- near-interface Si dangling bond (3 × N back bonds) with NH2 added, Si3N4 on polar GaN faces, 1.0 Å deep in a-Si3N4 on N-face GaN (000-1), interface 2: HSE06 (remark: one site in one model; the site was built around H, so may be tight; a lower structure may be missing; not checked against measurements) binding energy (positive if bound) relative to a free NH2 radical, charge 0 before and after 4.25 eV, ΔE_b (positive if bound) vs. free •NH2, E_F = (E_VBM + E_CBM)/2 of GaN 2.80 eV, binding energy relative to the gas-phase NH2 radical (positive when bound), Fermi energy at the CBM of GaN 4.25 eV